DFT results

- C6 F8 O4 (#2), +3% uniaxial strain along [100]: B3PW91 calculated direct band gap 4.923 eV
- Ga1 Mn3 (#194), at 6 GPa: GGA-PBEsol (remark: not the ground state) relative volume change -2.690 %
- Ga2 Mn2 Si1 (#164), -3% biaxial strain in the (0001) plane, other dimensions held: DFT-LDA magnetization M 0.48 μB per atom
- Co3 Cu4 Fe3 (#156): GGA-PBEsol magnetization M 1.13 μB per atom
- hexagonal HfB2, +3% uniaxial strain along [0001]: DFT-LDA lowest Γ-point phonon frequency excluding acoustic modes (imaginary reported as negative) 435.6 1/cm
- Al3 In2 N7 Sc2 (#139), -0.75% biaxial strain in the (001) plane: GGA-PBEsol mean atomic volume 10.5 Å³ per atom
- Ge2 Pt3 Si2 Zr1 (#6): HSE06 hybrid DFT density of states within about 0.2 eV of the Fermi energy 0.250 states/eV per atom
- ScNbP2 (P4/mmm): PET-OMAD-S (machine-learned potential) mean atomic volume 16.6 Å³ per atom